First-principles data

| crystal | space group | case | method | remark | result |
|---|---|---|---|---|---|
| Sn$_{3}$Ca$_{2}$O$_{8}$ | #12 | - | SevenNet-l3i5 (machine-learned potential) | - | polycrystalline shear modulus in the Voigt-Reuss-Hill approximation 43.33 GPa; E$_{Hill}$ 114.4 GPa; Poisson's ratio (Voigt–Reuss–Hill average) 0.320; polycrystalline P-wave velocity 5.718 km/s; speed of sound (shear waves, polycrystal) 2.941 km/s; Debye temperature Θ$_{D}$ from the average sound velocity 403.1 K |
| CuCoRuTi$_{3}$ | #139 | I4/mmm order with 80% unlike pairs | DFT-PBEsol | - | D$_{calc}$ 7.466 g/cc; mean nearest-neighbour (NN) spacing 2.588 Å; lattice constant a 4.212 Å; unit cell dimension c 18.41 Å |
| Hf$_{2}$S$_{2}$TeSe | #26 | - | HSEsol | - | calculated direct gap E$_{g}$,dir 0.506 eV |
| AgRaSF | #129 | +3% uniaxial strain along [001], other dimensions held | DFT-HSE06 | - | mean nearest-neighbour (NN) spacing 2.724 Å; min. F–1NN distance 2.736 Å; maximum distance from F to its first-shell neighbors 3.069 Å |
| PtRuP | #216 | +0.5% biaxial strain in the (110) plane | DFT-r2SCAN | - | D$_{calc}$ 12.49 g/cc; mean nearest-neighbour (NN) spacing 2.409 Å; min. Pt–1NN distance 2.411 Å; maximum distance from Pt to its first-shell neighbors 2.423 Å; out-of-plane strain ε$_{⊥}$ for the (110) orientation -0.525 % |
| Al$_{4}$SnFe$_{7}$ | #164 | on the lattice of Fe7GaAl4 | HISS | - | DOS within ~0.4 eV of E$_{F}$ 0.228 states/eV per atom; near-E$_{F}$ spin polarization -30.27 %; maximum spin magnetic moment on a single atom 2.984 μ_B |
| BiSe2 | C2/m | - | HSE06+D3 | - | mean distance d$_{avg}$ of the 3 nearest atoms from the Bi site 2.851 Å |
| LaGdO$_{3}$ (lanthanum gadolinium oxide) | #13 | - | DFT-HSE06 | - | electron effective mass m* 1.01 m_0 |
| Ni$_{3}$Mg$_{2}$Si Laves phase | - | - | TM | - | DOS within ~0.2 eV of E$_{F}$ 0.395 states/eV per atom |
| MoZrSi$_{2}$C$_{4}$ | #156 | P3m1 order with 10% unlike pairs | AM05 | doubtful: the average over energy may be far from the value at the Fermi level itself, and can even change the other way | DOS within ~0.4 eV of E$_{F}$ 0.284 states/eV per atom |
| ZnTa2O6 | P42/mnm | - | MACE-MPA-0 (machine-learned potential) | - | single-crystal elastic constant C44 75.51 GPa; Poisson's ratio (Voigt–Reuss–Hill average) 0.301; polycrystalline P-wave velocity 6.005 km/s; speed of sound (shear waves, polycrystal) 3.206 km/s; Debye temperature Θ$_{D}$ from the average sound velocity 467.1 K |
| C2N4O4Te3 | C2/c | +3% uniaxial strain along [100] | PBEsol+D3(BJ) | - | calculated direct gap E$_{g}$,dir 0.791 eV |